| compound | symmetry | functional | formation energy [eV per atom] |
|---|---|---|---|
| Sc6SiP2Se3 | C2/m, #12 | DFT-r2SCAN | -1.68 |
| Au2Zn | I4/mmm | DFT-r2SCAN | -0.17 |
| SnRhNiLaAs | P4/nmm, #129 | DFT-r2SCAN | -0.87 |
| Mo2P3O11 | C2, #5 | r²SCAN+U | -2.32 |
| Cs2NiMoSe4 | Fddd | r²SCAN+rVV10 | -0.95 |
| Cs2NaAu3C6N6 | P63/mmc, #194 | DFT-r2SCAN | -0.14 |
| NbV2Se2S4 | P3m1 | r²SCAN+rVV10 | -0.98 |
| Pu3PaK4O12 | Im-3m, #229 | r²SCAN+U | -2.95 |
| CaB2S4 | Pbcn, #60 | DFT-r2SCAN | -1.00 |
| Ti4VIn3 | P4/mmm | DFT-r2SCAN | -0.19 |
| NiCoSb4 | P2/m, #10 | DFT-r2SCAN | -0.15 |
| C14H13CuN5O2 | P-1, #2 | r²SCAN+rVV10 | -0.04 |